Calculated properties

According to DD-PBE0 on HSE06 geometries, a La–Zr defect pair (La_{Al}–Zr_{Al}) in corundum (aluminium oxide) (charge +2, spin 1/2, about C1 symmetry, nucleus: Zr with 6 O at 2.00 to 2.10 Å, part of the defect, 5.41 Å from the atom with the most spin) (remark: the isotropic part lacks core polarization) has an axial ⁹¹Zr hyperfine coupling b (A∥ = a + 2b) of -0.05 MHz.
At the RPBE on rescaled r2SCAN geometries level, a freestanding (11-20) thin film (t = 0.68 nm) of ruthenium metal (Ru) [P63/mmc] (5 atomic layers thick, top surface covered by an ordered oxygen overlayer at 5 atoms nm⁻², T = 300 K, current ∥ [1-100]) (remark: not checked against measurements; functionals differ widely on its moments) shows a ballistic conductance per width of 5.00 G₀/nm, a ballistic conductance per cross-sectional area of 0.566 ×10¹⁵ S/m², a ratio to the bulk's ballistic conductance per area of 0.409, a ratio to the bulk's conductivity (at the same constant relaxation time) of 0.101, a share of the ballistic conductance in the majority spin channel of 52 % and a ratio to the clean film's ballistic conductance (along the same crystal direction) of 0.634.
At the ωB97M-V/SMD//B3LYP-D4 level, the aqueous cleavage of the Si-O bond of Si(C(CH3)3)(OH)2-OSiH3 (a cluster model of a low-k film or a silane's monolayer) by HF (3 further explicit waters, etchant at 1 mol/L, associative path) (remark: this method missed its lab check) shows a Gibbs energy barrier at 25 °C (largest rise from the reactants or any minimum reached first) of 76.0 kJ/mol, a log10 of the Eyring rate per bond in s⁻¹ (25 °C, 1 mol/L of etchant) of -0.5 and a log10 of the second-order Eyring rate constant per bond in L mol⁻¹ s⁻¹ (25 °C, dilute limit) of -0.5.
At the HISS level, N on O's site next to Ta on Hf's site in monoclinic HfO2 [P21/c] (on the O site with 3 Hf neighbours at a mean 2.08 Å, net spin 0 μB at charge +2 and 1 μB at charge +1) (remark: one charge is never the lowest (negative U); a lower electronic state was found; such values missed their lab check) shows a vertical emission energy if radiative (electron capture at charge +2) of 0.78 eV.
At the G0W0@ωB97X-D3(BJ)//ωB97X-D3(BJ) level, gaseous ZnMeEt (name: ethyl(methyl)zinc) shows a binding energy of occupied level 1 (counted from the highest, with levels of like energy grouped) of 9.1 eV.
At the r2SCAN ΔSCF on r2SCAN+rVV10 geometries level, a Zr atom (in C13H17O4Zr; bonded to O and 6 C, and to O of the surface) of the adsorbed product of the step O-Zr(MeCp)2(OMe)* + O3 → O-Zr(MeCp)(OMe)(MeCpO3)* (earlier: Zr(MeCp)2Me(OMe) binds at O-H and loses Me as CH4) on (101) face of alpha-cristobalite SiO2 carrying 4.9 hydroxyls per square nanometre as single silanols (adsorbate coverage of 0.61 per nm²) (remark: its lab check passed, but had no case like this; its calibration, in a metal, may not carry over; the product may have lower forms; less sure for a transition metal in a compound) shows a core-level Zr 3d5/2 binding energy (from the vacuum level of the adsorbate-free surface, calibrated to one measured line) of 187.17 eV.
According to ωB97X-D3(BJ), the gas-phase abstraction Ir(cod)Cp + H → Ir(cyclo[CH2CH2CHCHCH2CHCHCH])Cp + H2 (cod: 1,5-cyclooctadiene) has a reaction entropy at 298 K and 1 bar of 28.2 J/(mol K) and a zero-point contribution to the reaction enthalpy of -11.7 kJ/mol.
According to LDA on r2SCAN+rVV10 geometries, the short-circuited Ru/wz-Al0.67Sc0.33N/Ru heterostructure with all layers (0001)-oriented (8 cation planes thick, ordered alloy with zigzag chains of the rarer cation, hcp Ru strained to fit the film, abrupt single-domain model, with 1/3 N added for each outermost cation at its top interface, polarized away from the top interface) (remark: not checked against measurements) has a shift of the top interface's electron barrier from the stoichiometric interface's of 0.49 eV.
At the r²SCAN level, I-doped In2O3 (Ia-3, 4.17% of O sites substituted, 1.9×10²¹ cm⁻³) (periodically repeated neutral dopants, lattice constants fixed at the undoped r2SCAN values, no SOC) (remark: the same calculation in HSE06 missed its lab check) shows a computed change in the band gap (undoped host with as many electrons in jellium) of -0.041 eV, a rise of the absorption edge (undoped host with as many electrons in jellium) of 1.685 eV, an optical effective mass (undoped host with as many electrons in jellium) of 0.462 m_e and a unscreened plasma energy (undoped host with as many electrons in jellium) of 2.39 eV.
At the r2SCAN on r2SCAN+rVV10 geometries level, a surface O atom (bonded to 5 Mg, and to Ga of the adsorbate; 0.2 Å above the adsorbate-free surface's top heavy atom) beside intact adsorbed GaEt3 on clean (100) surface of MgO (adsorbate coverage of 0.71 per nm²) shows a Bader charge of O (ground state) of -1.60 e and a Bader charge of O (with the core hole, counting its charge) of -0.94 e.
At the r²SCAN level, a Ga atom (bonded to 4 O; 3.48 Å from the defect) at an O vacancy holding two H (charge +2; as one H on metal and a hydroxyl; the missing O was bonded to 3 Ga; nearest metals Ga at 1.7 Å, Ga at 2.1 Å, Ga at 2.9 Å, Ga at 3.3 Å and Ga at 3.4 Å) in amorphous Ga2O3 (remark: such values missed their lab check; a learned potential made the glass) shows a quadrupole coupling C_Q of ⁷¹Ga of 26.0 MHz and a field-gradient asymmetry η of 0.21.
At the r2SCAN ΔSCF on r2SCAN+rVV10 geometries level, an O atom (bonded to N and Ga of the surface) of adsorbed atomic O on clean (10-10) surface of GaN (adsorbate coverage of 1.01 per nm²) (remark: not checked against measurements) shows a core-level O 1s binding-energy shift (relative to O bonded to 2 H in gaseous H2O) of -4.46 eV, an initial-state part of the O 1s shift (relative to O bonded to 2 H in gaseous H2O) of -0.02 eV and a final-state (screening) part of the O 1s shift (relative to O bonded to 2 H in gaseous H2O) of -4.44 eV.
According to r²SCAN, an ordered substitutional alloy with Al occupying 1/8 of the Ga sites in gallium(III) arsenide (GaAs) [F-43m] (charge-neutral Ga7AlAs8 cell with F-43m symmetry, sheared on the (111) plane in the [11-2] direction, remaining stresses relaxed to zero) has a volume change (at 42% shear strain) of -4.9 % and a volume change (at 45.5% shear strain) of -5.8 %.
At the B3LYP-D4/C-PCM level, the intermediate in the aqueous oxidation of the Ge-Ge bond of GeH(OH)2-GeH3 (a cluster model of germanium) by H2O2 with F⁻ (3 further explicit waters, etchant at 1 mol/L, its parts already together, multistep oxidation; at this point: adduct) shows a Ge-Ge distance (bond to the leaving group) of 2.445 Å.
According to r2SCAN+rVV10, the reaction H2S(g) → SH* + H* (dissociative adsorption; SH goes to the Al atom and H to the As atom) at two bonded surface atoms (bare Al and bare As) on clean AlAs(110) surface (in-plane supercell area of 1.36 nm²) (remark: charges from the smooth valence density) has a total Bader charge of the atoms that came from the gas (at the transition state) of -0.45 e and a total Bader charge of the atoms that came from the gas (with the products adsorbed) of -0.95 e.
According to PBEsol ΔSCF on r2SCAN+rVV10 geometries, a C atom (bonded to 3 H and C; one of 2 alike) of intact adsorbed acetylacetone (enol) on bare Si0.5Ge0.5(100) in the p(2×2) buckled-dimer reconstruction (adsorbate coverage of 0.82 per nm²) (remark: not checked against measurements; one random arrangement of the alloy) has a core-level C 1s binding-energy shift (relative to C bonded to 3 H and C in gaseous Hacac, a mean over 2 such atoms) of -1.46 eV.